HSE06 predicts that RuNi3Cu4 (space group #35) (shear strain of +3.38% between the [010] and [100] directions) has a density of electronic states g(E) within roughly 0.2 eV on either side of the Fermi level of 0.288 states/eV per atom, a spin polarisation of the electronic states near the Fermi level of -17.99 % and a largest on-site spin moment of 1.459 Bohr magnetons.

SevenNet-0 (machine-learned potential) gives Heusler FeCo2Ga (at 6 gigapascals) a longitudinal wave velocity of the polycrystalline aggregate of 5.529 km s⁻¹, a S-wave velocity of the polycrystalline material of 2.627 km s⁻¹ and a θD from the mean sound velocity of 391.8 K.

r2SCAN gives Ir2Ni4Ga2C (space group #123) a formation enthalpy of -0.20 eV per atom.

r²SCAN50 predicts that NaCaAs (space group #216) has an optical absorption threshold at 10 per micron of 4.499 eV, a reflectivity at 589 nm of 14.30 %, a refractive index n (λ = 589 nm) of 2.216, an optical extinction coefficient at a wavelength of 589 nm of 0.000, a refractive index n (λ = 193 nm) of 3.400 and an optical extinction coefficient at a wavelength of 193 nm of 1.884.

DD-r²SCANH gives C18H14N2O2Te2 (space group #14) a calculated E_gap of 3.04 eV.

revM06 predicts that CO2-III has a calculated E_gap of 10.20 eV.

rev-vdW-DF2 predicts that TaCo2 (space group #227) (using the PuCo2 cell parameters) has a density of electronic states g(E) within roughly 0.2 eV on either side of the Fermi level of 1.567 states/eV per atom, a spin polarisation of the electronic states near the Fermi level of -25.54 % and a largest on-site spin moment of 0.425 Bohr magnetons.

DD-r²SCANH predicts that C2I4O2Pt2 (space group C2/c) (at 2 GPa) has a calculated lowest direct band-gap energy E_dir of 2.751 eV.

SevenNet-0 (machine-learned potential) gives Ag2HgSnS3Se (space group #7) a formation enthalpy of -0.18 eV per atom.

r2SCAN predicts that GdCoAl4 (space group Cmcm) has a density of electronic states g(E) within roughly 0.4 eV on either side of the Fermi level of 0.370 states/eV per atom, a spin polarisation of the electronic states near the Fermi level of -1.41 % and a largest on-site spin moment of 6.826 Bohr magnetons.

PBEsol+DMFT gives TlNiGaF6 (space group #149) a calculated E_gap of 5.28 eV.

BEEF-vdW predicts that Y4AuAsSe2 (space group #65) has a density of electronic states g(E) within roughly 0.4 eV on either side of the Fermi level of 0.529 states/eV per atom.

PBEsol+DMFT gives RuNi2Pt2Pd (space group #123) (+1% isotropic strain within the (001) plane) a largest long-lived d-shell local moment in the paramagnetic state of 0.376 Bohr magnetons, a highest instantaneous on-site magnetic moment of the d electrons of 1.617 Bohr magnetons and a quasiparticle mass enhancement factor m*/mb of 1.820.

r²SCAN+rVV10 predicts that ZrSn2S6 (space group #164) has a conduction-band effective mass of 0.66 m_0.

PET-OMat-S (machine-learned potential) predicts that Y2CrMoCSi2 (space group Cm) has a volume per atom of 16.7 Å³/atom.

PET-OMat-S+D3(BJ) (machine-learned potential) predicts that Cs4IrS4 (space group C2/m) (+3% uniaxial strain along [100], other dimensions held) (remark: not the ground state) has a strain energy of 2.702 meV atom⁻¹ and a σ (uniaxial, tension positive) of 0.789 GPa.

r2SCAN gives SrRuTeO6 (space group #149) (-1.5% isotropic strain within the (0001) plane) a largest on-site spin moment of 1.287 Bohr magnetons, a strain energy of 5.917 meV atom⁻¹ and an avg. in-plane stress (+ = tension) of -4.486 GPa.

r2SCAN predicts that ZrTiN2 (space group #12) has a density of electronic states g(E) within roughly 0.4 eV on either side of the Fermi level of 0.390 states/eV per atom and an E − E(C2 ordering) of -9.262 meV atom⁻¹.

LDA gives YInIr2O7 (space group #74) a density of electronic states g(E) within roughly 0.4 eV on either side of the Fermi level of 0.470 states/eV per atom.

PBEsol predicts that CsIO3 (space group #160) (-2.4% isotropic strain within the (0001) plane) (remark: without LO-TO splitting) has a highest optical phonon frequency at Γ of 698 cm-1.

r2SCAN gives Ti3CoPd2Ge3 (space group #38) a maximum distance from Ti to its first-shell neighbors of 3.412 Å.

PET-OMat-S (machine-learned potential) gives Sr2Bi2O7 (space group #12) a volume per atom of 20.3 Å³/atom.

r2SCAN predicts that Co3N2 (space group I4/mmm) has a magnetic moment of 0.18 μB/atom.

PBEsol predicts that Mg2Ga6N (space group #225) has an elastic tensor component C11 of 42.97 GPa, an elastic tensor component C12 of 53.21 GPa and an elastic tensor component C44 of 0.98 GPa.